HfNbC2 in P4/mmm, (110) surface, 6.9 Å film | PBE | N(E) within ~0.2 eV of EF 0.269 states/eV per atom
In3Ga2As5 in Cm, neutral V_{As} (site 4 of 5), 40-atom supercell, referenced to the pure elements | PBEsol | energy of formation 2.5 eV